Compound & Symmetry & System & Theory & Remark & Result \\
\hline
fluorinated (111) facet of bixbyite In$_{2}$O$_{3}$ carrying 3.4 F per square nanometre & - & reaction In* + 3 F* + Htfac(g) → In vacancy + InF2(tfac)(g) + HF(g) (tfac = trifluoroacetylacetonate) at a top In atom (originally bonded to 3 O and 3 F), cell area 1.78 nm² & ωB97M-V//r2SCAN+rVV10 & r2SCAN+rVV10 missed its lab check on which materials etch & overall reaction energy per atom removed 5.79 eV \\
germanium & - & chromium interstitial defect, at the measured lattice, charge +1, spin 5/2, about Td symmetry, nucleus: Ge with 4 Ge at 2.45 Å, 4.71 Å from the atom with the most spin, mean of 12 alike & PBEsol on HSE06 geometries & the isotropic part lacks core polarization & isotropic ⁷³Ge hyperfine constant -1.97 MHz; ⁷³Ge anisotropic hf coupling A$_{aniso}$ (A∥ = A$_{iso}$ + 2A_aniso) -0.06 MHz \\
one Cl atom replacing one O atom in amorphous In-Ga-Zn oxide (In:Ga:Zn atomic ratio 2:3:1) & - & O site whose first coordination shell was Ga, Ga, Zn and In at 1.88, 2.02, 2.12 and 2.22 Å, respectively & hybrid DFT (HSE06) & a learned potential made the glass; not checked against measurements; one site in one model; one of its charges may have a lower form; includes a lasting rearrangement of the glass & E$_{CBM}$ - E(1-/1+) -0.79 eV \\
Ag_i in amorphous Si$_{3}$N$_{4}$ & - & charge state q = +2, electron chemical potential at midgap, average over the cells' most stable sites & PBEsol on r2SCAN geometries & not checked against measurements; a learned potential made the glass; charge or spin leaves the guest in some cells; the guest binds to a flaw of the glass in some cells & solution energy with respect to elemental bulk Ag 3.45 eV; solution energy relative to a free Ag atom 0.36 eV \\
Ta$_{4}$N$_{3}$ & I4/mmm & $\mathrm{C_{i}}$ diffusion, the diffusing carbon pushes a host nitrogen atom off its site and takes its place along the way & DFT (r2SCAN) & not checked against measurements; a lower path may have been missed & E$_{m}$ in the (001) plane (w/o ZPE) 4.25 eV; ZPE-corrected diffusion barrier in the (001) plane 4.23 eV \\
cubic Y2O3 & Ia-3 & Ni on Y's site, on the Y site with 6 O neighbours at a mean 2.28 Å, net spin 2 μB at charge -1 and 1 μB at charge -2, in a metastable form at charge -1 & DD-r2SCAN & - & E(2-/1-) - E$_{VBM}$ 5.60 eV; E$_{CBM}$ - E(2-/1-) 1.21 eV \\
slab model of the tetragonal ZrO$_{2}$ (101) surface (P42/nmc, free-standing, 6 cation layers) & - & indexed on a 3.6 × 3.6 × 5.2 Å cell, with 2 H2O taken up on each face, doped with 2 Y for Zr and 1 O vacancy per 45 Å² cell, dopants in the outermost cation layer & PBEsol on r2SCAN+rVV10 geometries & not checked against measurements; sensitive to the arrangement of H & doping-induced shift of the dopant-side vacuum level relative to the far-side vacuum level -1.12 eV \\
H/Mo(110) at a coverage of 10.7 atoms/nm² & - & recoil ejection of H from the surface, outermost H atom with 3 H-Mo bonds to the surface, 3.305 eV recoil along the outward surface normal, 0.84 nm² cell, 0 K, single trajectory & r2SCAN molecular dynamics & - & height gained by the hydrogen atom after 2.2 fs 0.54 angstrom; height gained by the hydrogen atom after 4.75 fs 1.07 angstrom; height gained by the hydrogen atom after 7.53 fs 1.50 angstrom; height gained by the hydrogen atom after 12.43 fs 2.01 angstrom; height gained by the hydrogen atom after 19.59 fs 2.51 angstrom \\
amorphous In-Zn oxide (In:Zn = 5:1) & - & O atom (bonded to 3 In and 1 Zn; to 3 In without the defect; 2.66 Å from the defect) at interstitial H (charge -1; as H on metal; nearest metals In at 1.8 Å, In at 1.9 Å, In at 3.0 Å, In at 3.5 Å and Zn at 3.6 Å) & DFT (r2SCAN) & such values missed their lab check; a learned potential made the glass; usually not the lowest form at this charge & ¹⁷O quadrupolar coupling constant C_Q 2.90 MHz; asymmetry parameter η of the electric field gradient tensor 0.72 \\
adsorbate-free Al(111) & - & C atom (bonded to 3 H and N; one of 2 alike) of intact adsorbed SiH3(NMe2), at a coverage of 0.91/nm² & PBEsol ΔSCF on r2SCAN+rVV10 geometries & its lab check passed, but had no case like this; the hole is probably overscreened in this small cell & C 1s BE (vs. E$_{F}$, one-point calibration to experiment) 286.40 eV \\
amorphous HfO2 on monolayer MoS2 & - & Mo atom (bonded to 5 S at 2.38 to 2.40 Å and 1 Cl at 2.47 Å; bonded to the added Cl; 3.1 Å into the monolayer MoS2 from the interface) at Cl on S's site with added H (charge +1; spin moment 1 μB; 0.6 Å into the monolayer MoS2 from the interface) in a stack & HSE06 on HSE06+D3(BJ) geometries & one small model of the interface & Mo IAO charge (ground state) 0.43 e \\
bare AlN(10-10) surface & - & surface Al atom (bonded to 3 N, and to W of the adsorbate; 0.1 Å above the adsorbate-free surface's top heavy atom) beside reacted W(CO)6 (split into C6O5W (on Al and N) and O (on Al)), at a coverage of 1.08/nm² & HSE06 ΔSCF on r2SCAN+rVV10 geometries & its lab check passed, but had no case like this; its calibration, in a metal, may not carry over; other products may be lower & Al 2p3/2 core-level binding energy (CLBE, from the surface's pre-adsorption vacuum level, aligned to one measured peak) 78.59 eV \\
gas-phase ligand exchange Nb((CH3)3CN)(N(CH3)2)3 + Si2H6 → NbH((CH3)3CN)(N(CH3)2)2 + CH3N(CH3)SiH2SiH3 & - & - & ωB97M-V//ωB97X-D3(BJ) & not checked against measurements & enthalpy of reaction at 298 K 42.9 kJ mol⁻¹; ΔG$_{r}$ at 1 bar and 100 °C 25.1 kJ mol⁻¹; ΔG$_{r}$ at 1 bar and 200 °C 20.5 kJ mol⁻¹; ΔG$_{r}$ at 1 bar and 300 °C 15.9 kJ mol⁻¹; ΔG$_{r}$ at 1 bar and 400 °C 11.3 kJ mol⁻¹ \\
IrH$_{2}$F$_{4}$ + BH$_{3}$ → IrH$_{3}$F$_{3}$ + BH$_{2}$F (gas-phase ligand exchange) & - & - & ωB97X-D3(BJ) & a species has a lower, rearranged form; a species is a high-lying quartet, not what would really form & length of the newly formed Ir–H bond in the first product 1.58 angstrom; BO_Mayer(Ir–H) of the new bond in product 1 0.85; Hirshfeld atomic charge of iridium in product 1 0.54 e \\
OH-terminated α-cristobalite SiO$_{2}$(101) with 4.9 OH nm⁻² as single silanols & - & reaction O-H* + O-Sn(NMe2)3* → (O)2Sn(NMe2)2* + HNMe2 (later ligand exchange; following O-H* + Sn(NMe2)4 → O-Sn(NMe2)3* + HNMe2; the grafted Sn is bonded to one O of the surface), simulation cell of area 1.63 nm² & HSE06-D3(BJ)//r2SCAN+rVV10 & r2SCAN+rVV10 missed its lab check on barriers; a higher saddle may lie on the way; the saddle covers only a later part of the step & activation energy 0.26 eV; overall kinetic barrier (largest E$_{later}$ − E$_{earlier}$ over all pairs of states, counting desorption) 0.26 eV \\
bare RuAl(110) & - & ordered monolayer of the thiol C18H38S (R-SH → RS* + ½ H2, R = octadecyl), 5.32 molecules per nm², 2 per cell & BEEF-vdW on rev-vdW-DF2 geometries & this kind of calculation missed its lab check; r2SCAN+rVV10's magnetism here may be an artefact; such changes were mostly too negative & Φ$_{coated}$ − Φ$_{uncoated}$ -1.33 eV \\
amorphous In-Zn oxide (In:Zn = 1:3) & - & O atom (bonded to 1 In and 4 Zn; 3.11 Å from the defect) at an O vacancy with one H 3.9 Å away (charge -1; as H on metal; the missing O was bonded to 1 In and 3 Zn; the metals nearest to the vacant site are Zn at 1.5 Å, Zn at 1.7 Å, Zn at 1.8 Å, Zn at 2.6 Å and Zn at 2.9 Å) & LAK on r2SCAN geometries & such values missed their lab check; a learned potential made the glass; metals trap two of the electrons, and in HSE06 such forms are almost never as stable as charge +1 & ¹⁷O quadrupolar coupling constant C_Q 2.09 MHz \\
the aqueous cleavage of the Si-H bond of SiH2(SiH3)-H (a cluster model of silicon) by OH⁻ with N(CH3)4⁺ & - & 3 further explicit waters, etchant at 1 mol/L, its parts already together, associative path & B3LYP-D4/C-PCM & this method missed its lab check & Gibbs free energy increase at 25 °C between the two points that define the ωB97M-V barrier 79.1 kJ mol⁻¹ \\
C_i near the SiO$_{2}$/4H-SiC(1-100) interface & - & in amorphous SiO$_{2}$, 5.7 Å from interface 1, coordinated by 1 O and 1 Si in charge state +2 and by 1 O and 2 Si in charge state -2 & HISS & one site in one model; a metastable level in HSE06; includes a wider rearrangement of the stack; its depth differs with its charge; the same calculation in HSE06 missed its lab check & +2/+1 trap level above the valence band edge of 4H-SiC 0.56 eV \\
monoclinic HfO2 & P21/c & Ti on Hf's site next to Zr on Hf's site, charge -2, spin 1, about C1 symmetry, nucleus: O with 3 Hf at 2.10 to 2.19 Å and 1 Ti at 2.25 Å, 2.25 Å from the atom with the most spin & PBEsol on HSE06 geometries & - & ¹⁷O hyperfine coupling (A$_{xx}$ + A$_{yy}$ + A$_{zz}$)/3 2.48 MHz; electron–nuclear dipolar coupling constant T for ¹⁷O (A∥ = A$_{iso}$ + 2T) -1.19 MHz; Voronoi spin population of the atom 0.042 electrons \\
electron-impact ion-pair formation from gas-phase SnCl$_{3}$(OSiH$_{3}$) giving SnCl$_{2}$(OSiH$_{3}$)⁺ and Cl⁻ & - & - & CCSD(T)//ωB97X-D3(BJ) & not checked against measurements & 0 K thermochemical limit for the reaction 8.50 eV \\
reaction Ru(CH2CHCHCH2)(PhEt)* → Ru(PhEt)* + CH2CHCHCH2* on Ru(10-11) & - & PhEt: ethylbenzene & rev-vdW-DF2 & this method missed its lab check; an adsorbate's ring lies on the surface, and has nearly left its metal & activation energy from the adsorbed reactant 0.12 eV \\
amorphous In-Ga oxide (In:Ga = 3:1) & - & O atom (bonded to 3 In and 1 Ga; 2.60 Å from the defect) at an O vacancy holding one H (charge -1; as H on metal; the missing O was bonded to 3 In and 1 Ga; nearest metals Ga at 1.7 Å, In at 1.9 Å, In at 2.4 Å, In at 2.5 Å and In at 3.6 Å) & HSE06 on r2SCAN geometries & such values missed their lab check; a learned potential made the glass; it may ionize in a larger cell; metals trap two of the electrons, and in HSE06 such forms are almost never as stable as charge +1 & ¹⁷O quadrupolar coupling constant C_Q 1.86 MHz \\
reaction Ti(CH3)2Cp2* → Ti(cyclo[CCHCHCHCH])(CH3)2(Cp)* + H* on Si-terminated C54-TiSi2(111) precovered with 5.5 I per nm² & - & A = 1.82 nm² & r2SCAN+rVV10//rev-vdW-DF2 & the same calculation in rev-vdW-DF2 missed its lab check on clean surfaces' barriers; the surface itself rearranges; the layer rearranges into a higher form than its reference, and a lower one may exist; the clean surface was searched harder than the layer & transition-state energy relative to that on the clean surface, both referenced to the gas phase 0.37 eV \\
adsorbed Rh(hfac)(CO)$_{2}$ on the Rh(100) slab & - & hfac: hexafluoroacetylacetonate & optB88-vdW//rev-vdW-DF2 & the same calculation in rev-vdW-DF2 missed its lab check & E$_{ads}$ (negative if bound) -4.24 eV; ΔE$_{form}$, energy zero set by solid Rh and CH$_{4}$, H$_{2}$O, HF and H$_{2}$ gases 9.34 eV \\
trimolybdenum silicide & Pm-3n & chlorine interstitial defect, other low-energy Cl position, 1 Si + 3 Mo coordination, distance to nearest ideal Si site 1.39 Å & DFT (r2SCAN) & rough, from a coarse k-mesh & relaxation volume 21.1 Å3 \\
Cl-terminated Si(111) (one Cl per top-layer Si atom) & - & surface Si atom (bonded to 3 Si, and to F of the adsorbate; 5.4 Å below the adsorbate-free surface's top heavy atom) beside reacted XeF2 (split into Xe (with no bond to the surface) and 2 × F (on Si)), at a coverage of 0.87/nm² & r2SCAN+rVV10 & other products may be lower & minimum Si–Si bond length 2.33 angstrom; longest Si–Si bond length 2.34 angstrom; surface–adsorbate Si–F bond length 1.64 angstrom \\
bare Cu$_{2}$O(111) surface & - & surface Cu atom (bonded to O, and to Cl of the adsorbate; 0.7 Å below the adsorbate-free surface's top heavy atom; Cu-O 1.85 Å, Cu-adsorbate Cl 2.10 Å) beside reacted SiCl4 (split into Cl3Si (on Cu and O) and Cl (on Cu)), at a coverage of 0.81/nm² & HSE06 ΔSCF on r2SCAN+rVV10 geometries & its lab check passed, but had no case like this; another termination may be more stable; the surface is metastable, as it has a lower form; includes a rearrangement of the slab; other products may be lower; less sure for a transition metal in a compound & Cu 2p3/2 BE shift from the substrate signal 0.33 eV \\
adsorbed CH$_{3}$ on an Al$_{3}$Sc(111) surface terminated by aluminum and scandium and already carrying 2.5 acetylacetonate ligands per square nanometer & - & 2.03 nm² cell, acac: acetylacetonate & rev-vdW-DF2 & - & total net Bader charge summed over the adsorbate atoms -0.74 e; ΔΦ (after minus before adsorption) -0.01 eV; highest unscaled harmonic adsorbate frequency ω$_{max}$ 2985 cm-1 \\
bare monoclinic ZrO$_{2}$(-111) & - & reaction SiH(NMe2)3 → SiH(NMe2)2* + NMe2* (dissociative adsorption), simulation cell of area 1.33 nm² & r2SCAN+rVV10 & charges from the smooth valence density & Bader net charge of the atoms supplied by the gas, with the products adsorbed 0.27 e \\
gas-phase dissociative ionization e⁻ + Sc(NMe2)2(OH) → Sc(NMe2)(OH)⁺ + NMe2 + 2 e⁻ & - & - & r2SCAN-D4//ωB97X-D3(BJ) & not checked against measurements & 0 K thermochemical limit for the reaction 8.97 eV \\
titanium monosilicide & Pnma & V_Si–P complex, P adjacent to 2 Si and 7 Ti & RPBE on rescaled r2SCAN geometries & not checked against measurements & binding energy E$_{b}$ between the vacancy and the P interstitial (zero-point vibrations omitted, positive if binding is favourable) 5.71 eV; P–vacancy binding energy (relative to interstitial P, positive for attraction, with r2SCAN ZPE correction) 5.72 eV \\